bixbyite In2O3, Mg–Hf complex (Mg_In–Hf_In), charge +1, spin 1/2, on the In site with 6 O at a mean 2.18 Å and the In site with 6 O at a mean 2.19 Å, about C1 symmetry, nucleus: In with 6 O at 2.12 to 2.29 Å, 2.29 Å from the atom with the most spin
functional: HSE06
remark: the isotropic part lacks core polarization
indium-115 isotropic HFC constant: -49.5 MHz
axial hyperfine parameter b for indium-115 (with A∥ = a + 2b): -2.26 MHz